Calculated properties

Nb3Se2 (I4/mmm), scheme: MBD-FI, parts: layers; HSE06+TS; exfoliation energy from HSE06 with the Tkatchenko–Scheffler correction: 72.7 meV/Å²